{"formula": "Al2O3 on Al0.25Ga0.75N(0001)", "case": "O vacancy (charge +2; 3.6 Å into the amorphous Al2O3 from the interface at the Ga face (0001) of Al0.25Ga0.75N; nearest its centre are Al at 2.1 Å, O at 2.2 Å and Al at 2.2 Å) in a stack", "xc": "PBEsol on HSE06 geometries", "remark": "atoms' shifts narrowly missed their lab check; one small model of the interface; the glass has partly ordered; includes a wider rearrangement of the stack", "initial-state contribution to the defect-induced O 1s binding-energy shift of an atom 3.0 Å from the defect's center [eV]": 0.63, "initial-state contribution to the defect-induced O 1s binding-energy shift of an atom 3.2 Å from the defect's center [eV]": -0.04, "initial-state contribution to the defect-induced O 1s binding-energy shift of an atom 3.3 Å from the defect's center [eV]": 0.66, "initial-state contribution to the defect-induced O 1s binding-energy shift of an atom 3.4 Å from the defect's center [eV]": 0.47, "initial-state contribution to the defect-induced Al 2p binding-energy shift of an atom 3.5 Å from the defect's center [eV]": 0.22}
{"formula": "Hf0.5Zr0.5O2/SiO2 on Si(001)", "case": "O vacancy (charge 0; 0.1 Å into the amorphous Hf0.5Zr0.5O2 from the SiO2/Hf0.5Zr0.5O2 interface nearest the channel's lower face; nearest its centre are Si at 1.3 Å, Zr at 2.0 Å and O at 2.4 Å) in a stack", "xc": "PBEsol on HSE06 geometries", "remark": "atoms' shifts narrowly missed their lab check; one small model of the interface", "initial-state contribution to the defect-induced O 1s binding-energy shift of an atom 2.8 Å from the defect's center [eV]": 0.13, "initial-state contribution to the defect-induced O 1s binding-energy shift of an atom 2.9 Å from the defect's center [eV]": 0.01, "initial-state contribution to the defect-induced O 1s binding-energy shift of an atom 3.0 Å from the defect's center [eV]": 0.08, "initial-state contribution to the defect-induced O 1s binding-energy shift of an atom 3.2 Å from the defect's center [eV]": 0.05, "initial-state contribution to the defect-induced Si 2p binding-energy shift of an atom 3.3 Å from the defect's center [eV]": -0.02, "initial-state contribution to the defect-induced O 1s binding-energy shift of an atom 3.4 Å from the defect's center [eV]": 0.20}
{"formula": "SiO2 on the (110) surface of Si0.75Ge0.25 constrained in plane to the silicon lattice", "case": "interstitial H (charge +1; 4.9 Å into the amorphous SiO2 from the interface; nearest its centre are H at 0.0 Å, O at 1.0 Å and O at 1.6 Å) in a stack", "xc": "PBEsol on HSE06 geometries", "remark": "atoms' shifts narrowly missed their lab check; one small model of the interface", "change in O 1s binding energy on introducing the defect (initial-state model, single atom, lower in value of 2 kinds of site 2.8 Å from the defect centre) [eV]": 0.70, "change in O 1s binding energy on introducing the defect (initial-state model, single atom, higher in value of 2 kinds of site 2.8 Å from the defect centre) [eV]": 0.82, "initial-state contribution to the defect-induced O 1s binding-energy shift of an atom 3.0 Å from the defect's center [eV]": 0.67, "initial-state contribution to the defect-induced O 1s binding-energy shift of an atom 3.1 Å from the defect's center [eV]": 0.65, "initial-state contribution to the defect-induced O 1s binding-energy shift of an atom 3.3 Å from the defect's center [eV]": 1.40, "initial-state contribution to the defect-induced O 1s binding-energy shift of an atom 3.5 Å from the defect's center [eV]": 1.43}
{"formula": "a-Al2O3/a-InGaZnO4 stack", "case": "interstitial O (charge -2; 1.8 Å into the amorphous Al2O3 from the interface; nearest its centre are O at 0.0 Å, Al at 1.8 Å and Al at 1.9 Å) in a stack", "xc": "PBEsol on HSE06 geometries", "remark": "atoms' shifts narrowly missed their lab check; one small model of the interface; includes a wider rearrangement of the stack; atoms move off their sites", "initial-state contribution to the defect-induced O 1s binding-energy shift of an atom 2.7 Å from the defect's center [eV]": -0.46, "initial-state O 1s binding-energy shift caused by the defect (one atom 2.8 Å from the defect's centre, the 4th highest in value of 4 sorts there) [eV]": -0.36, "initial-state O 1s BE shift due to the defect for the atom with the 3rd highest of 4 distinct values 2.8 Å from its center [eV]": -0.29, "change in O 1s binding energy on introducing the defect (initial-state model, single-atom value, 2nd highest among 4 kinds of site 2.8 Å from the defect centre) [eV]": -0.16, "defect-induced O 1s core-level binding energy shift (initial-state approximation, single atom at 2.8 Å from the defect centre, highest-valued of 4 groups there) [eV]": -0.07, "initial-state contribution to the defect-induced O 1s binding-energy shift of an atom 3.0 Å from the defect's center [eV]": -0.25}
{"formula": "amorphous InGaZnO4 with an amorphous SiO2 overlayer (model #2)", "case": "O vacancy with 2 N in place of 2 O beside it (charge 0; 1.3 Å into the amorphous InGaZnO4 from the interface; nearest its centre are Zn at 0.9 Å, N at 1.5 Å and N at 2.1 Å) in a stack", "xc": "PBEsol on HSE06 geometries", "remark": "atoms' shifts narrowly missed their lab check; one small model of the interface; includes a wider rearrangement of the stack; atoms move off their sites", "defect-induced O 1s XPS binding energy shift in the initial-state approximation, averaged over 2 atoms located 3.2 Å from the center of the defect [eV]": -0.15, "initial-state contribution to the defect-induced O 1s binding-energy shift of an atom 3.3 Å from the defect's center [eV]": 0.35, "initial-state contribution to the defect-induced Ga 2p binding-energy shift of an atom 3.3 Å from the defect's center [eV]": 0.38, "initial-state contribution to the defect-induced O 1s binding-energy shift of an atom 3.5 Å from the defect's center [eV]": 0.30, "initial-state contribution to the defect-induced In 3d binding-energy shift of an atom 3.7 Å from the defect's center [eV]": 0.21, "initial-state contribution to the defect-induced O 1s binding-energy shift of an atom 3.7 Å from the defect's center [eV]": 0.02}
{"formula": "HfO2/SiO2 on Si0.75Ge0.25(001) strained to Si", "case": "Si dangling bond (backed by one Ge, one O and one Si) with added O (charge -1; 0.3 Å into the amorphous SiO2 from the Si0.75Ge0.25/SiO2 interface at the channel's upper face; nearest its centre are O at 0.8 Å, Si at 0.8 Å and O at 2.0 Å) in a stack", "xc": "PBEsol on HSE06 geometries", "remark": "atoms' shifts narrowly missed their lab check; one small model of the interface; the alloy is an ordered stand-in", "initial-state contribution to the defect-induced O 1s binding-energy shift of an atom 3.8 Å from the defect's center [eV]": -0.32, "initial-state contribution to the defect-induced Si 2p binding-energy shift of an atom 3.8 Å from the defect's center [eV]": -0.85, "initial-state contribution to the defect-induced O 1s binding-energy shift of an atom 4.0 Å from the defect's center [eV]": -0.61, "initial-state contribution to the defect-induced Si 2p binding-energy shift of an atom 4.0 Å from the defect's center [eV]": -0.20, "initial-state contribution to the defect-induced Ge 2p binding-energy shift of an atom 4.3 Å from the defect's center [eV]": -0.10, "initial-state contribution to the defect-induced Ge 2p binding-energy shift of an atom 4.4 Å from the defect's center [eV]": -0.09}
{"formula": "GeO2-on-germanium system with (001) substrate orientation", "case": "Ge dangling bond (backed by three O) (charge +1; 4.4 Å into the amorphous GeO2 from the interface; nearest its centre are Ge at 0.0 Å, O at 1.7 Å and O at 1.7 Å) in a stack", "xc": "PBEsol on HSE06 geometries", "remark": "atoms' shifts narrowly missed their lab check; one small model of the interface; atoms move off their sites", "mean initial-state O 1s core-electron binding energy shift (ΔCEBE) induced by the defect on 2 atoms lying 3.9 Å from its centre, the lower in value of 2 classes at that radius [eV]": 0.42, "change in O 1s binding energy on introducing the defect (initial-state model, single atom, higher in value of 2 kinds of site 3.9 Å from the defect centre) [eV]": 0.52, "initial-state contribution to the defect-induced O 1s binding-energy shift of an atom 4.0 Å from the defect's center [eV]": 0.42}
{"formula": "a-Al2O3/(-201) β-Ga2O3 heterostructure", "case": "O vacancy (charge +2; 1.0 Å into the amorphous Al2O3 from the interface; nearest its centre are O at 2.1 Å, Al at 2.2 Å and Al at 2.2 Å) in a stack", "xc": "PBEsol on HSE06 geometries", "remark": "atoms' shifts narrowly missed their lab check; one small model of the interface; the glass has partly ordered", "initial-state contribution to the defect-induced O 1s binding-energy shift of an atom 2.1 Å from the defect's center [eV]": 0.67, "change in Al 2p binding energy on introducing the defect (initial-state model, single atom, lower in value of 2 kinds of site 2.2 Å from the defect centre) [eV]": 0.71, "change in Al 2p binding energy on introducing the defect (initial-state model, single atom, higher in value of 2 kinds of site 2.2 Å from the defect centre) [eV]": 0.94, "initial-state contribution to the defect-induced O 1s binding-energy shift of an atom 2.4 Å from the defect's center [eV]": 1.22, "initial-state contribution to the defect-induced O 1s binding-energy shift of an atom 2.5 Å from the defect's center [eV]": 1.13, "initial-state contribution to the defect-induced O 1s binding-energy shift of an atom 2.6 Å from the defect's center [eV]": 0.78}
{"formula": "nitrided SiO2 on the polar faces of 4H-SiC", "case": "interstitial H (charge +1; 1.4 Å into the amorphous SiO2 from the interface at the Si face (0001) of 4H-SiC; nearest its centre are H at 0.0 Å, O at 1.0 Å and Si at 2.4 Å) in a stack", "xc": "PBEsol on HSE06 geometries", "remark": "atoms' shifts narrowly missed their lab check; one small model of the interface", "initial-state contribution to the defect-induced O 1s binding-energy shift of an atom 3.3 Å from the defect's center [eV]": 0.52, "initial-state contribution to the defect-induced Si 2p binding-energy shift of an atom 3.4 Å from the defect's center [eV]": 0.49, "change in O 1s binding energy on introducing the defect (initial-state model, single atom, lower in value of 2 kinds of site 3.5 Å from the defect centre) [eV]": 0.44, "change in O 1s binding energy on introducing the defect (initial-state model, single atom, higher in value of 2 kinds of site 3.5 Å from the defect centre) [eV]": 0.94}
{"formula": "Al2O3/GaN(0001)", "case": "O vacancy with added 2 H (charge +2; 0.9 Å into the amorphous Al2O3 from the interface at the Ga face (0001) of GaN; nearest its centre are H at 1.0 Å, H at 1.8 Å and Al at 1.8 Å) in a stack", "xc": "PBEsol on HSE06 geometries", "remark": "atoms' shifts narrowly missed their lab check; one small model of the interface; the glass has partly ordered", "initial-state contribution to the defect-induced O 1s binding-energy shift of an atom 4.5 Å from the defect's center [eV]": 0.62}
{"formula": "SiO2-on-silicon system with (110) substrate orientation", "case": "interstitial H (charge -1; 1.1 Å into the amorphous SiO2 from the interface; nearest its centre are H at 0.0 Å, Si at 1.5 Å and O at 2.4 Å) in a stack", "xc": "PBEsol on HSE06 geometries", "remark": "atoms' shifts narrowly missed their lab check; one small model of the interface", "initial-state contribution to the defect-induced O 1s binding-energy shift of an atom 3.9 Å from the defect's center [eV]": -0.17}
{"formula": "HfO2 on SiO2/Si(110)", "case": "interstitial H (charge +1; 5.2 Å into the amorphous HfO2 from the SiO2/HfO2 interface nearest the channel's lower face; nearest its centre are H at 0.0 Å, O at 1.0 Å and O at 2.0 Å) in a stack", "xc": "PBEsol on HSE06 geometries", "remark": "atoms' shifts narrowly missed their lab check; one small model of the interface; includes a wider rearrangement of the stack", "initial-state contribution to the defect-induced O 1s binding-energy shift of an atom 3.1 Å from the defect's center [eV]": 0.17, "change in Hf 4f binding energy on introducing the defect (initial-state model, single atom, lower in value of 2 kinds of site 3.3 Å from the defect centre) [eV]": 0.10, "change in Hf 4f binding energy on introducing the defect (initial-state model, single atom, higher in value of 2 kinds of site 3.3 Å from the defect centre) [eV]": 0.72, "initial-state contribution to the defect-induced O 1s binding-energy shift of an atom 3.3 Å from the defect's center [eV]": 0.11, "initial-state contribution to the defect-induced O 1s binding-energy shift of an atom 3.4 Å from the defect's center [eV]": 0.04, "change in O 1s binding energy on introducing the defect (initial-state model, single atom, lower in value of 2 kinds of site 3.5 Å from the defect centre) [eV]": -0.30}
{"formula": "SiO2 on the polar faces of GaN", "case": "Ga dangling bond (backed by three N) with added F (charge 0; at the interface at the Ga face (0001) of GaN; nearest its centre are F at 0.9 Å, Ga at 0.9 Å and N at 2.3 Å) in a stack", "xc": "PBEsol on HSE06 geometries", "remark": "atoms' shifts narrowly missed their lab check; one small model of the interface", "change in O 1s binding energy on introducing the defect (initial-state model, single atom, higher in value of 2 kinds of site 3.1 Å from the defect centre) [eV]": -0.07, "defect-induced Ga 2p XPS binding energy shift in the initial-state approximation, averaged over 2 atoms located 3.2 Å from the center of the defect [eV]": 0.03, "initial-state contribution to the defect-induced Ga 2p binding-energy shift of an atom 3.3 Å from the defect's center [eV]": 0.01, "initial-state contribution to the defect-induced O 1s binding-energy shift of an atom 3.4 Å from the defect's center [eV]": -0.17, "initial-state contribution to the defect-induced Si 2p binding-energy shift of an atom 3.5 Å from the defect's center [eV]": -0.12, "initial-state contribution to the defect-induced Ga 2p binding-energy shift of an atom 3.8 Å from the defect's center [eV]": 0.07}
{"formula": "a-HfO2/a-InGa3Zn2O8 stack", "case": "O vacancy with added N (charge +5; 0.3 Å into the amorphous HfO2 from the interface; nearest its centre are N at 0.0 Å, O at 1.2 Å and O at 1.3 Å) in a stack", "xc": "PBEsol on HSE06 geometries", "remark": "atoms' shifts narrowly missed their lab check; one small model of the interface; includes a wider rearrangement of the stack; atoms move off their sites", "change in O 1s binding energy on introducing the defect (initial-state model, single atom, lower in value of 2 kinds of site 3.5 Å from the defect centre) [eV]": 0.96, "change in O 1s binding energy on introducing the defect (initial-state model, single atom, higher in value of 2 kinds of site 3.5 Å from the defect centre) [eV]": 1.04, "initial-state contribution to the defect-induced O 1s binding-energy shift of an atom 3.6 Å from the defect's center [eV]": 0.73, "initial-state contribution to the defect-induced Ga 2p binding-energy shift of an atom 3.6 Å from the defect's center [eV]": 0.58}
{"formula": "amorphous Al2O3 sandwiched between W(110) electrodes with 6.2 additional O atoms/nm²", "case": "W on Al's site (2.4 Å into the amorphous Al2O3 from the electrode's outer plane; nearest its centre are W at 0.0 Å, O at 1.9 Å and O at 1.9 Å) in a stack", "xc": "PBEsol on r2SCAN geometries", "remark": "atoms' shifts narrowly missed their lab check; one small model of the interface; the stack has a lower, rebuilt form; includes a wider rearrangement of the stack", "initial-state O 1s BE shift due to the defect for the atom with the 3rd highest of 3 distinct values 1.9 Å from its center [eV]": -0.73, "change in O 1s binding energy on introducing the defect (initial-state model, single-atom value, 2nd highest among 3 kinds of site 1.9 Å from the defect centre) [eV]": 0.02, "defect-induced O 1s core-level binding energy shift (initial-state approximation, single atom at 1.9 Å from the defect centre, highest-valued of 3 groups there) [eV]": 0.17, "initial-state contribution to the defect-induced O 1s binding-energy shift of an atom 2.1 Å from the defect's center [eV]": -0.03, "initial-state contribution to the defect-induced O 1s binding-energy shift of an atom 2.5 Å from the defect's center [eV]": -1.59, "initial-state contribution to the defect-induced W 4f binding-energy shift of an atom 2.7 Å from the defect's center [eV]": -0.12}
{"formula": "a-HfO2/a-InGaZn4O7 stack", "case": "O vacancy with added 2 H (charge +4; 0.5 Å into the amorphous InGaZn4O7 from the interface; nearest its centre are H at 0.6 Å, O at 1.0 Å and H at 1.5 Å) in a stack", "xc": "PBEsol on HSE06 geometries", "remark": "atoms' shifts narrowly missed their lab check; one small model of the interface; includes a wider rearrangement of the stack; an unsure alignment; atoms move off their sites; the passivant doesn't stay bonded at the defect; the defect has rebonded away from its first site", "initial-state contribution to the defect-induced O 1s binding-energy shift of an atom 4.1 Å from the defect's center [eV]": 0.26}